| Crystal | Space group | Case | Theory | Remark | Specific surface energy [J/m^2] |
|---|---|---|---|---|---|
| tantalum germanide Ta$_2$Ge | No. 62 | (001) slab | r²SCAN | - | 2.3 |
| ZrTiW$_4$ intermetallic | No. 216 | (211) slab | r²SCAN | - | 3.2 |
| calcium tantalum oxide Ca$_5$Ta$_4$O$_{15}$ | No. 165 | (0001) slab | r²SCAN | - | 0.8 |
| CuGeAsS(0001) surface | No. 160 | - | r²SCAN+rVV10 | - | 0.5 |
| SnV$_2$C MAX phase(10-10) surface | - | - | GGA-PBEsol | perhaps lowered by a distortion | 1.7 |
| Mg2CdZn2Se5 | Imm2 | (100) surface | r²SCAN+rVV10 | - | 0.6 |
| Ni$_2$MnGa intermetallic | No. 139 | (213) slab | r²SCAN | - | 1.9 |
| Nb6Co16Ge7 | Fm-3m | (311) surface | r²SCAN | - | 2.3 |
| La4S3 | I-43d | (110) surface | r²SCAN | - | 0.8 |
| magnesium zinc phosphide MgZn$_2$P$_2$ | No. 164 | (0001) slab | r²SCAN | - | 0.6 |
| Sr$_4$As$_2$O(101) surface | No. 139 | - | r²SCAN | - | 0.7 |
| SnMg$_2$SiP$_4$(103) surface | No. 82 | - | r²SCAN | - | 0.9 |
| sodium tellurite(001) surface | No. 14 | - | r²SCAN | - | 0.3 |
| Sc2Zr2O7 | C2/m | (110) surface | r²SCAN | - | 1.1 |
| hafnium copper silicide Hf$_2$CuSi$_4$ | No. 63 | (101) slab | r²SCAN | - | 1.9 |
| Sc3NiSn2 | Pnma | (201) surface | r²SCAN+rVV10 | perhaps lowered by a distortion | 1.4 |
| HoScOs | P-62m | (0001) surface | r²SCAN | - | 1.4 |
| zirconium tin oxide Zr$_3$SnO$_8$ | No. 215 | (100) slab | r²SCAN | - | 1.6 |
| AuSi | Cmcm | (041) surface | r²SCAN | - | 0.7 |
| yttrium tantalum nitride YTa$_3$N$_6$ | No. 11 | (10-1) slab | r²SCAN | may be polar | 1.3 |
| Sr$_3$Zn$_2$Bi$_4$ intermetallic | No. 12 | (20-1) slab | r²SCAN+rVV10 | - | 0.5 |
| scandium niobium silicide ScNbSi | No. 62 | (210) slab | r²SCAN | - | 1.7 |
| cadmium selenide(20-23) surface | No. 180 | - | r²SCAN+rVV10 | - | 0.5 |
| tantalum nitride Ta$_3$N | No. 182 | (30-31) slab | r²SCAN | - | 2.8 |